At the r2SCAN level, the (100) Pt3IrSi4 surface (Pm, #6) (a half-occupied layer of Pt termination above Si) shows a mean surface excess energy per unit area of 2.08 J/m^2 and a mean tensile surface stress averaged over in-plane directions of 2.5 N/m.

According to r2SCAN, the (101) Al8Mn4Gd surface (I4/mmm, #139) (a half-occupied layer of Al termination above Al and Mn2Al2 and, on the other side, a half-occupied layer of Al termination above GdMn2Al2) has a mean surface excess energy per unit area of 1.59 J/m^2 and a mean tensile surface stress averaged over in-plane directions of 0.0 N/m.

According to r2SCAN, the (001) Ni7Fe5 surface (C2/m, #12) (FeNi2 termination above Fe2Ni and, on the other side, FeNi2 termination above FeNi2 and Fe2Ni) has a mean surface excess energy per unit area of 2.47 J/m^2 and a mean tensile surface stress averaged over in-plane directions of 2.4 N/m.

According to r2SCAN, the (001) Pt2SrGe2 surface (P4/nmm, #129) (Sr termination above Pt and, on the other side, Ge termination above 2 Pt) has a mean surface excess energy per unit area of 1.05 J/m^2 and a mean tensile surface stress averaged over in-plane directions of 0.2 N/m.

At the r2SCAN level, the (001) Pt2CoCr surface (P4/mmm, #123) (2 Pt termination above CrCo and, on the other side, CrCo termination above 2 Pt) shows a mean surface excess energy per unit area of 2.21 J/m^2 and a mean tensile surface stress averaged over in-plane directions of 1.1 N/m.

According to r2SCAN, the (20-1) Cr4As3 surface (Cm, #8) (As termination above Cr and, on the other side, Cr termination above CrAs) has a mean surface excess energy per unit area of 0.91 J/m^2 and a mean tensile surface stress averaged over in-plane directions of 0.7 N/m.

According to r2SCAN, the (10-11) surface of Hf2GaC (P63/mmc) (ending in Ga over Hf and C and, on the other side, ending in Hf over C) has a mean surface excess energy per unit area of 2.19 J/m^2 and a mean tensile surface stress averaged over in-plane directions of 1.7 N/m.

According to r2SCAN, the (100) Al20V2U surface (Fd-3m, #227) (4 Al termination above Al and, on the other side, 2 Al termination above UAl4) has a mean surface excess energy per unit area of 1.35 J/m^2 and a mean tensile surface stress averaged over in-plane directions of 2.2 N/m.